Calculated properties

| Crystal | Symmetry | Functional | Remark | Formation energy from the elements [eV/atom] |
|---|---|---|---|---|
| Sn5GeSe12 | C2 | r²SCAN | doubtful: it includes the strain energy of another functional's geometry | -0.36 |
| monoclinic intermetallic Ti$_{4}$V$_{2}$Co$_{5}$Ir | Cm, #8 | r²SCAN | - | -0.44 |